| formula | system | functional | remark | core-level O 1s binding-energy shift (relative to O bonded to C in gaseous CO) [eV] |
|---|---|---|---|---|
| amorphous InGaZnO4 with 6.9 OH per nm² | O atom (bonded to C) of intact adsorbed CO, coverage 0.86 per nm² | PBEsol ΔSCF on r²SCAN+rVV10 geometries | not checked against measurements; one small patch, and a learned potential made the glass; the surface is metastable, as it has a lower form; at best metastable, as a reacted form is lower; a bond of the surface opens | -6.40 |